Calculated properties

1. Ti3Nb2Mo (1 0 -1) (space group P21/m): r2SCAN surface energy 2.15 J/m2
2. Bi2SnS4 (space group R-3m): r²SCAN+rVV10 density ρ 6.16 g/cm³, formation energy with respect to competing phases 48 meV/atom, cohesion energy 3.41 eV/atom